Calculated properties

With PBEsol, we obtain for an ultrathin sheet of In3GaSe4 a mean nearest-neighbour distance of 2.548 angstrom, a geometric thickness (center to center of the outermost atoms) of 5.369 angstrom, an a-axis length of 7.850 angstrom, a lattice constant b of 13.60 angstrom, an average distance between In and its 4 nearest neighbours of 2.653 angstrom and an average distance between Ga and its 4 nearest neighbours of 2.514 angstrom.